{"compound": "In6P4SbAs", "space_group": "Pm", "method": "DFT-r2SCAN", "ΔH_mix relative to In₃P₂As (Pmm2) and In₃P₂Sb (Pmm2) [meV/atom]": 1.186}